We ran r2SCAN on CoGdSi3(100) surface (space group I4mm, #107) (4.0 Å thin film) and found that its work function is 4.2 eV.
When a zinc substitutional on germanium (ZnGe) (site 1 of 2) in GeTi2 (space group P31m, #157) (1 in every 9 substituted) is calculated with PET-OMat-S (machine-learned potential), the substitution energy is 1.8 eV.